Simulation summary

## La2 Mn1 O6 Ti1 (space group Fm-3m, cubic)
MS2 results
magnetization M: 0.10 μB per atom

## NiZnTi2O6 (space group R3), -3% uniaxial strain along [1-100], other dimensions held
WC results
magnetization M: 0.20 μB per atom

## Mn1 O3 Sb1 (space group I4mm, tetragonal)
HSEsol results
magnetization M: 0.00 μB per atom

## Fe1 Ni6 Pt1 (space group Cmcm, orthorhombic), (010)-plane biaxial strain: -0.75%
rVV10 results
magnetization M: 0.84 μB per atom

## B2 PtMn (space group Pm-3m, cubic)
PBE results
remark: not the ground state
magnetization M: 2.20 μB per atom

## O3 Pb1 Ru1 (space group Pm-3m, cubic)
HSEsol results
magnetization M: 0.40 μB per atom

## NaCrVO5 (space group Pmn21)
r2SCAN results
magnetization M: 0.00 μB per atom

## Pt1 Te4 V1 (space group P2/m, monoclinic)
r2SCAN results
magnetization M: 0.29 μB per atom